Calculated properties

[HSE06] Na2MgZnSbAs (Pmm2): density = 3.799 g/cm³, mean distance to the nearest neighbour = 2.805 Å, mean distance from As to its 8 nearest neighbours = 2.824 Å, mean distance from Sb to its 8 nearest neighbours = 2.915 Å
[r2SCAN] Ge₃Pb₄Si (R3m, rhombohedral): density = 7.387 g/cm³, mean distance to the nearest neighbour = 2.646 Å, lattice constant a = 4.014 Å, lattice constant c = 51.95 Å, mean distance from the Pb site to its 4 nearest neighbours = 3.069 Å